Simulation summary

1. clean Si(001)-2×1, with its top layer of Sb, neutral Al atom on Si's site, 2.36 nm² cell: RPBE//r²SCAN+rVV10 (remark: r2SCAN+rVV10 missed its lab check; includes a rearrangement of the surface; its electronic state is in doubt) segregation energy to the 3rd atomic layer from the 9th, under a dimer row (negative = energetically favored) 0.09 eV
2. otherwise bare Si(001)-2×1 surface with a full top layer of Sb atoms, neutral In atom on Si's site, 2.36 nm² supercell: RPBE//r²SCAN+rVV10 (remark: r2SCAN+rVV10 missed its lab check; includes a rearrangement of the surface; its electronic state is in doubt) segregation energy to the 3rd atomic layer from the 9th, under a dimer row (negative = energetically favored) 0.09 eV